Simulation summary

Within r2SCAN meta-GGA, SrMg5In7 intermetallic (Imm2) is found to have a real part ε1 of the complex permittivity for 633 nm light of -21 and an ε″(633 nm) of 29.

YRhSn (P-62m) was studied in r2SCAN meta-GGA, where its (ρλ)_max (worst transport axis) equals 27.7 ×10⁻¹⁶ Ω m².

Within r2SCAN meta-GGA, Ti8PdAg3 intermetallic (P4/mmm) is found to have a real part ε1 of the complex permittivity for 633 nm light of -1.3 and an ε″(633 nm) of 30.

Within r2SCAN meta-GGA, hafnium titanium nitride (HfTiN2) (P4/mmm) is found to have a width of the photon-energy range with hyperbolic dispersion of 0.00 eV and an average interband contribution to Im(ε) in the 800–2500 nm range of 4.2.